First-principles data

| Compound | Space group | Theory | Density of electronic states g(E) within roughly 0.2 eV on either side of the Fermi level [states/eV per atom] |
|---|---|---|---|
| CaLa$_2$Mg$_5$ | I4/mmm, No. 139 | r2SCAN+SOC | 0.745 |
| AlCrCu | P4/nmm, No. 129 | HSE | 0.272 |